Calculations on Sn4Ni3Co3S4 (Cm, monoclinic) with DFT-r2SCAN yield a ΔH_f of -0.33 eV/atom.

With PBE+SOC, we obtain for P substituting for Si (site 2 of 5) in SnSi5 (P3m1) (1 in 20) an energy of substitution of 0.36 eV.

With DFT-PBE, we obtain for ordered Hf0.5Zr1.5SiN4 (Pm, monoclinic) an atomic volume of 14.6 Å^3/atom.

Calculations on neutral antisite sulfur on the selenium sublattice in ordered ZnS0.5Se0.5 (P-4m2, tetragonal) (32-atom cell, from the pure elements) with DFT (LDA) (remark: doubtful: it includes the strain energy of another functional's geometry) yield a defect formation energy of -0.31 eV.

With DFT-PBE, we obtain for L10 FeNi (110) (P4/mmm, tetragonal) (5.3 Å film) an E_surf of 2.36 J/m².

Calculations on ordered Mg0.5Zn0.5O (11-20) (R-3m, rhombohedral) (7.6 Å film) with PBE0@PBE yield an ionization energy of 6.51 eV.

Calculations on MgK2H2F2 (001) (I4/mmm, tetragonal) (13.3 Å film) with DFT-PBEsol yield a slab thickness between the outermost nuclei of 10.68 Å and a min. internuclear distance of 1.995 Å.

Calculations on ordered TiS0.5SeTe0.5 (P3m1, trigonal) with rev-vdW-DF2 yield a unit-cell parameter a of 3.479 Å and a lattice parameter c of 12.88 Å.

With revTPSS, we obtain for WAg4O4 (110) (I4/mmm, tetragonal) (9.9 Å film) an electron affinity (EA) of 3.69 eV.

In experiments on bulk Al (Fm-3m), the band gap is 0 eV (a metal, no gap). With r²SCAN+D3(BJ), we obtain for Al (311) (3.6 Å film) a theoretical band gap of 0.00 eV.

With PET-OMat-S (machine-learned potential), we obtain for AgSb3 (Pm-3m) an atomic volume of 25.6 Å^3/atom.

With rev-vdW-DF2, we obtain for an isolated sheet of TiZrHfSe6 (R3, rhombohedral) (2 layers) a cleavage energy of 0.36 J/m².

Calculations on Al3CoTaTi (010) (Amm2, orthorhombic) (5.6 Å film) with DFT-PBEsol yield an E_surf of 2.04 J/m².

Calculations on W3Ti (Cmmm, orthorhombic) with DFT-PBE (remark: doubtful: it includes the strain energy of another functional's geometry) yield a ΔH_f of -0.01 eV/atom.

With DFT-PBEsol, we obtain for the neutral zirconium vacancy in ordered Zr0.5Ti0.5N (P-6m2, hexagonal) (36-atom cell) a near-Fermi-level density of states (DOS, window half-width ≈ 0.4 eV) of 0.311 states/eV per atom.

With DFT-PBE, we obtain for neutral oxygen in an interstitial position in TaTiC2 (R-3m, rhombohedral) (28-atom cell, from the pure elements) (remark: doubtful: it includes the strain energy of another functional's geometry) a defect formation energy of 2.57 eV.

With DFT-PBE, we obtain for the neutral molybdenum vacancy in MoB4 (Immm, orthorhombic) (25-atom cell) a mean outward displacement of first-shell atoms from the defect site of -0.055 Å and a maximum host-atom displacement Δr_max of 0.087 Å.

Calculations on a neutral N vacancy (site 2 of 2) in Zr2CN (P4/mmm) (48-atom cell) with DFT-PBE yield a near-Fermi-level density of states (DOS, window half-width ≈ 0.4 eV) of 0.257 states/eV per atom.

With DFT-PBE, we obtain for TiN (001) (8.4 Å film) a near-Fermi-level density of states (DOS, window half-width ≈ 0.2 eV) of 0.556 states/eV per atom.

With DFT-PBEsol, we obtain for the neutral lanthanum vacancy in alpha-ThSi2-type LaSi2 (30-atom cell) a near-Fermi-level density of states (DOS, window half-width ≈ 0.4 eV) of 0.479 states/eV per atom.

With PBE+D3(BJ), we obtain for 3C-SiC (110) (7.7 Å film, hydrogen-capped) an E_surf with the bulk solid and H2 molecules as reference states of 0.193 J/m².

Calculations on a substitutional arsenic dopant in a sheet of C (1 in 32) with DFT-PBE yield a unit-cell parameter a of 2.478 Å, an out-of-plane distance between the outermost atoms of 1.645 Å, a doped-site bond distance d_avg, averaged over the 3 nearest neighbours of 1.907 Å and a change in the in-plane area per atom of 0.988 %.

With revTPSS, we obtain for a neutral H vacancy in γ-MgH2 (Pbcn) (24-atom cell) a theoretical widest DOS gap near the Fermi level E_F of 2.179 eV and a theoretical gap between the highest occupied and lowest unoccupied levels of 0.615 eV.

Calculations on the neutral zinc vacancy (next to 1 S and 3 Se) in Zn3SSe2 (P3m1, trigonal) (24-atom cell) with PBEsol+D3(BJ)+U (remark: doubtful: the moment doesn't fit the electron count, so bands are partly filled on this k-mesh) yield a cell spin magnetic moment of 0.606 Bohr magnetons and a maximum site-projected spin moment of 0.086 Bohr magnetons.